Computed values

compound, space group, theory, formation energy from the elements [eV per atom]
Ti5W4Al, P4/mmm, HSE06, 0.01